Relaxed structures from a DFT study of the reaction Si-H* + GaEt3 → Si-Et* + GaHEt2 (ligand's swap with surface hydrogen) on Si(100)-(2×1), with one H on each dimer atom

They can include metastable forms, forms that only their symmetry keeps from distorting, and reference structures, such as a clean host or a free molecule. Many lattices were held, and may come from another functional. Learned potentials proposed many of the starting structures, and made any amorphous part.

A free molecule (4 C, 1 Ga and 11 H atoms), relaxed in r2SCAN+rVV10:
16
pbc="F F F"
H 1.408 -0.781 -1.136
Ga 0.297 -0.158 -0.223
C 0.737 2.553 -1.352
C -0.103 1.764 -0.349
H 0.614 2.171 -2.369
H 0.472 3.616 -1.369
H 1.804 2.489 -1.121
H 0.001 2.183 0.661
H -1.173 1.858 -0.579
C -0.364 -2.795 0.972
C -0.67 -1.301 1.053
H -0.63 -3.207 -0.005
H 0.702 -2.994 1.117
H -0.91 -3.371 1.726
H -0.441 -0.913 2.055
H -1.743 -1.114 0.921
